Simulation summary

## Co2PdNi [I-4m2]
r2SCAN results
cell parameter a: 3.705 Å
unit cell dimension c: 6.937 Å
D_calc: 9.868 g/cm3
nearest-neighbor distance averaged over all atoms: 2.538 Å
minimum distance between any two atoms: 2.538 Å